Simulation summary

triclinic MnBi2Se2Te2 (space group P1), substitutional sulfur on the selenium site (next to 3 Bi), 1/8 substitution
functional: DFT-LDA
remark: doubtful: it includes the strain energy of another functional's geometry
substitution energy: -0.10 eV

tetragonal ordered Hf0.8Ti0.2N (space group I4/mmm), substitutional niobium on the hafnium site (site 2 of 2), 1/20 substitution
functional: DFT-LDA
density of states within about 0.4 eV of the Fermi level: 0.339 states/eV per atom